cobalt(II) oxide [No. 160] was studied in DFT (PBEsol), where its density of states within about 0.4 eV of the Fermi energy equals 0.845 states/eV per atom and its maximum local spin moment equals 1.924 Bohr magnetons. In the lab, CoO (rock salt, Fm-3m) shows an ordered moment of 3.8 μB (for Co).
intermetallic TaRh [No. 11] was studied in DFT (PBEsol), where its density of states within about 0.4 eV of the Fermi energy equals 0.740 states/eV per atom.
intermetallic Sc2MoAl3 [No. 166] was studied in r²SCAN-L, where its density of states within about 0.4 eV of the Fermi energy equals 0.719 states/eV per atom.
V3S2Se3Te [No. 8] was studied in DFT-LDA, where its density of states within about 0.4 eV of the Fermi energy equals 0.625 states/eV per atom, its spin polarisation of the electronic states near the Fermi level equals -14.39 % and its maximum local spin moment equals 0.725 Bohr magnetons.
hafnium titanium carbide (HfTi5C6) [No. 164] was studied in PBEsol+SOC, where its density of states within about 0.4 eV of the Fermi energy equals 0.165 states/eV per atom.
Within HSE12s, Pd2Ni4ZnCd5 [I4/mmm] is found to have a density of states within about 0.4 eV of the Fermi energy of 0.281 states/eV per atom.
ordered ZrHf0.75Ti0.25Ge [No. 121] (same cell size and shape as Zr4TiNb3Ge4) was studied in r2SCAN meta-GGA, where its density of states within about 0.4 eV of the Fermi energy equals 0.646 states/eV per atom.
Within DFT (PBEsol), 9R-barium ruthenate (-3.6% strain along [11-20], no Poisson relaxation) (remark: doubtful: the average over energy may be far from the value at the Fermi level itself, and can even change the other way) is found to have a density of states within about 0.4 eV of the Fermi energy of 0.573 states/eV per atom.
Within AM05, Zr6CN5 [No. 155] is found to have a density of states within about 0.4 eV of the Fermi energy of 0.596 states/eV per atom.
Pt2Mg3In [Pn-3m] was studied in WC (remark: doubtful), where its density of states within about 0.4 eV of the Fermi energy equals 0.392 states/eV per atom.
ordered PtS0.75Se1.25 [No. 156] (+3% (0001) biaxial strain, out-of-plane dimension fixed) was studied in rev-vdW-DF2, where its density of states within about 0.4 eV of the Fermi energy equals 0.218 states/eV per atom.
triniobium aluminide [No. 123] was studied in r2SCAN meta-GGA, where its density of states within about 0.4 eV of the Fermi energy equals 0.666 states/eV per atom and its frequency of the highest optical mode at Γ in the computed cell equals 312.9 cm^-1.